Simulation summary

PdAu<sub>2</sub>Cu<sub>3</sub>Sn<sub>6</sub> (R3); DFT (LDA) (remark: doubtful: it includes the strain energy of another functional's geometry); formation enthalpy -0.19 eV/atom
PtCoSi<sub>4</sub> (R-3m), (11-20) slab, 7.7 Å thick film; DFT-PBE; DOS within ~0.2 eV of E<sub>F</sub> 0.434 states/eV per atom
ordered InSe<sub>0.75</sub>S<sub>0.25</sub> (P3m1); DFT (LDA); computed energy of the lowest unoccupied state relative to the highest occupied state 0.190 eV
Cr<sub>3</sub>Fe<sub>3</sub>Ge<sub>2</sub> (P-6m2), neutral Ge vacancy (site 1 of 2), 24 atoms/cell; DFT-PBE; average displacement of first-nearest-neighbor atoms away from the defect site -0.051 Å; maximum atomic displacement in the host lattice 0.063 Å
InGaO3 (Pna21); DFT (LDA) (remark: doubtful: it includes the strain energy of another functional's geometry); excess enthalpy over a mechanical mixture of Pbcn In<sub>2</sub>O<sub>3</sub> and Pbcn Ga<sub>2</sub>O<sub>3</sub> -2.437 meV atom⁻¹
RbAgC2N2 (R-3); PBE+D3; computed bandgap energy 3.37 eV
RuNiSi<sub>2</sub> (Pmn2<sub>1</sub>), (100) slab, 4.5 Å thick film; DFT-r2SCAN; average nearest-neighbor distance ⟨d<sub>NN</sub>⟩ 2.296 Å; film thickness (nucleus to nucleus) 2.885 Å; shortest interatomic contact 2.251 Å
AuCd-type MoIr, (001) slab, 14.4 Å thick film; vdW-DF-cx; DOS within ~0.2 eV of E<sub>F</sub> 0.850 states/eV per atom
InZrCN (P4/mmm); PET-MAD-S 1.6 (machine-learned potential); cell volume per atom 12.8 Å³ per atom
CdCu<sub>2</sub> (I4/mmm), (110) slab, 10.9 Å thick film; DFT-PBE; average nearest-neighbor distance ⟨d<sub>NN</sub>⟩ 2.569 Å; film thickness (nucleus to nucleus) 9.095 Å; shortest interatomic contact 2.465 Å
PdNiSi<sub>4</sub> (R-3m); DFT-PBEsol; DOS within ~0.4 eV of E<sub>F</sub> 0.325 states/eV per atom
BaCl2 (P-62m); DFT-PBEsol; unit-cell edge length a 7.991 Å; unit cell dimension c 4.587 Å; ρ 4.089 g/cm3; average nearest-neighbor distance ⟨d<sub>NN</sub>⟩ 3.113 Å; shortest interatomic contact 3.020 Å; vs measured: a = 8.113, c = 4.675 Å (hexagonal); BaCl2 (Pnma): density = 3.85 g/cm³